First-principles data

crystal  space group  case  method  result
VSi2  P6222  on the lattice of HfSi2  HISS  calculated band gap E_g 0.00 eV
F6SrTi  R-3m  -  DD-RSH-CAM  calculated band gap E_g 10.63 eV
CuGaV2  P4/mmm  -  rMS-RPBEl  volume 13.1 Å³ per atom
CdSe3TeZn3  Pm  -  HSE06 hybrid DFT  calculated min. direct gap 1.724 eV
BeCdHg2Te4  P-42m  -  revTPSS  hole effective mass (harmonic mean over directions) 0.150 mₑ
BeHg2MgTe4  I-42m  -  DFT (PBEsol)  ΔH_f -0.35 eV atom⁻¹
CdMgS3Sn  P3m1  ε_biax = +0.5% in the (11-20) plane  DFT (PBEsol)  lowest q = 0 optical phonon frequency ν_opt (minus sign if imaginary) 65.19 cm⁻¹
B4MoNbTi2  Amm2  -  r2SCAN+D3(BJ)  density of states within about 0.2 eV of the Fermi energy 0.296 states/eV per atom